Calculated properties

## WPd$_{7}$ (No. 139), (001)-oriented surface
r²SCAN results
surface energy per unit area: 1.59 J/m^2

## Zr$_{2}$Ti$_{3}$Ge$_{4}$ (No. 14), (110)-oriented surface
r²SCAN results
surface energy per unit area: 1.96 J/m^2

## spinel CdAl$_{2}$S$_{4}$, (311)-oriented surface, another cut
r²SCAN results
remark: perhaps lowered by a distortion
surface energy per unit area: 0.63 J/m^2

## Sr3Ta4O12 (Im-3), (301) surface
r²SCAN+rVV10 results
surface energy per unit area: 1.46 J/m^2

## In4Sb2Se9 (P21/m), (102) surface
r²SCAN+rVV10 results
remark: perhaps lowered by a distortion
surface energy per unit area: 0.39 J/m^2

## NaBa$_{16}$Ag$_{7}$Sc$_{8}$O$_{32}$ (No. 139), (111)-oriented surface
r²SCAN results
surface energy per unit area: 0.89 J/m^2

## ScNi$_{3}$Si$_{2}$ (No. 12), (100)-oriented surface
r²SCAN results
surface energy per unit area: 1.98 J/m^2

## Ni$_{3}$Si$_{4}$ (No. 62), (412)-oriented surface, no spin
r²SCAN results
surface energy per unit area: 1.31 J/m^2

## Ba$_{5}$In$_{2}$Bi$_{6}$ (No. 55), (100)-oriented surface
r²SCAN+rVV10 results
surface energy per unit area: 0.57 J/m^2

## Cu$_{2}$BeSnTe$_{4}$ (No. 121), (110)-oriented surface
r²SCAN results
surface energy per unit area: 0.39 J/m^2

## BiCuW$_{2}$O$_{8}$ (No. 2), (100)-oriented surface
r²SCAN results
surface energy per unit area: 0.50 J/m^2

## SrBiO$_{2}$(NO$_{3}$) (No. 8), (131)-oriented surface
r²SCAN results
surface energy per unit area: 0.47 J/m^2